Computed values

Compound	Space group	System	Method	κ_l,avg (grain size 20 nm, T = 300 K, BTE/HSE06, mass of one species changed) [W/m·K]
monoclinic ordered In0.2Al0.8N	P2_1	temperature: 300, grain: 20, mass of: In, mass: 27.0	Boltzmann equation in the hybrid HSE06, with In's mass set to 27	18.67
rhombohedral B6P	R-3m	temperature: 300, grain: 20, mass of: P, mass: 10.8	Boltzmann equation in the hybrid HSE06, with P's mass set to 10.8	16.22